Calculated properties

Within r2SCAN with HSE06 band edges, Al substituting for Ge in monoclinic AgGeSbO5 (space group C2/c, #15) (under the most favorable growth conditions for the defect) (remark: further charges may be stable) is found to have a midgap formation energy of 1.27 eV.

Within r2SCAN with HSE06 band edges, La on Ba's site in BaZn2(AsO4)2 (space group P21/c) (in the growth that favours it most) is found to have a midgap formation energy of 0.44 eV.

Within r2SCAN with HSE06 band edges, Al substituting for Ge in alpha-PbO2-type germanium oxide (under the most favorable growth conditions for the defect) (remark: further charges may be stable) is found to have a midgap formation energy of 0.82 eV.

Within r2SCAN with HSE06 band edges, Cl substituting for O in monoclinic copper niobium oxide (CuNb3O8) (space group P21/c, #14) (Wyckoff site 4e at 0.15, 0.07, 0.45, growth conditions giving the lowest defect formation energy) (remark: further charges may be stable) is found to have a midgap formation energy of 2.29 eV.

An O antisite on the N site in baddeleyite-type tantalum oxynitride (under the most favorable growth conditions for the defect) was studied in r2SCAN with HSE06 band edges (remark: further charges may be stable), where its midgap formation energy equals -1.06 eV.

Al substituting for Ti in orthorhombic barium titanium oxide (space group C2221, #20) (Wyckoff site 4a, (x, y, z) = (0.03, 0, 0), atomic chemical potentials minimizing the defect formation energy) was studied in r2SCAN with HSE06 band edges, where its midgap formation energy equals 0.24 eV.

Si substituting for Sb in rhombohedral cesium hexafluoroantimonate (space group R-3, #148) (under the most favorable growth conditions for the defect) was studied in r2SCAN with HSE06 band edges, where its midgap formation energy equals 0.08 eV.

Within r2SCAN with HSE06 band edges, S substituting for N in L-Mg2NF (under the most favorable growth conditions for the defect) (remark: further charges may be stable) is found to have a midgap formation energy of 1.06 eV.

Within r2SCAN with HSE06 band edges, Ta on W's site in WO3 (space group P21/c) (in the growth that favours it most) is found to have a midgap formation energy of 1.12 eV.

Cl substituting for O in rhombohedral rubidium thulium oxide (RbTmO2) (space group R-3m, #166) (under the most favorable growth conditions for the defect) was studied in r2SCAN with HSE06 band edges (remark: further charges may be stable), where its midgap formation energy equals 1.85 eV.

Substitutional Sr in silicon-I (under the most favorable growth conditions for the defect) was studied in r2SCAN with HSE06 band edges, where its midgap formation energy equals 4.58 eV.

Within r2SCAN with HSE06 band edges, vanadium substituting for La in cubic barium lanthanum oxide (BaLa2O4) (space group Fd-3m, #227) (under the most favorable growth conditions for the defect) (remark: further charges may be stable) is found to have a midgap formation energy of 0.80 eV.